Computed values

Mo$_3$W$_5$ (Cmmm, No. 65) by SCAN => density of states within about 0.2 eV of the Fermi energy 0.404 states/eV per atom
purple plague (AuAl$_2$) (Fm$\bar{3}$m, No. 225) by r2SCAN => density of states within about 0.2 eV of the Fermi energy 0.294 states/eV per atom, ⟨v$_F$⟩ 11.25 10⁵ m/s